Calculated properties

According to RPBE//rev-vdW-DF2, C₂H₅ on Al/Ru-terminated RuAl(110) (remark: the same calculation in rev-vdW-DF2 missed its lab check) has a formation energy relative to CH₄(g) and H₂(g) of 1.69 eV.
According to DD-PBE0 + transition-state theory with r2SCAN prefactors, a doubly H-occupied O vacancy in amorphous indium gallium zinc oxide (In:Ga:Zn = 3:2:1) (site average) (remark: a learned potential made the glass; not checked against measurements; in r2SCAN it would probably ionise first at some sites) has a log10 of the lowest-barrier hop rate per second, two H on metals → one H on metal + hydroxyl, charge 0, 100 °C of -2.7, a log10 of the lowest-barrier hop rate per second, two H on metals → one H on metal + hydroxyl, charge 0, 250 °C of 1.7 and a log10 of the lowest-barrier hop rate per second, two H on metals → one H on metal + hydroxyl, charge 0, 400 °C of 4.2.
At the HSE06-D3(BJ)//r2SCAN+rVV10 level, the etch step (*N)2(*NH)SiF + HF(g) + H2O(g) → (*N)(*NH)SiF2 + *NH + H2O(g) (HF breaking the Si-N back bond (to *N), with H2O as the proton's relay) on amorphous Si₃N₄ surface terminated with 4.3 NH₂ and 4.3 NH per nm² (central Si with r(Si–F) = 1.61 Å and r(Si–N) = 1.70, 1.78, 1.82 Å before reaction, scissile bond 1.78 Å, A_cell = 1.16 nm²) (remark: r2SCAN+rVV10 missed its lab check on barriers; a lower path may exist; its edge-sharing tetrahedra may be unusually reactive; one patch of a glass that a learned potential made; one site of one small amorphous model; the surface is metastable, as it has a lower form) shows an energy barrier from the adsorbed reactants to the transition state of 1.94 eV.
According to HSE06-D3(BJ)//r2SCAN+rVV10, the reaction O-Ti(OiPr)3* → O-TiH(OiPr)2* + Me2C=O (β-hydride elimination; following O-H* + Ti(OiPr)4 → O-Ti(OiPr)3* + iPrOH; the grafted Ti is bonded to one O and one OH of the surface) on hydroxylated anatase-phase TiO₂ (001), terminal OH site density 4.7 per nm² (A = 1.28 nm² per surface cell) (remark: not checked against measurements; the path ends above the lowest product, and the step's own rise may be far lower; the saddle may be that of another motion) has an overall activation energy, largest rise from any state to a later one, with desorption included of 2.63 eV.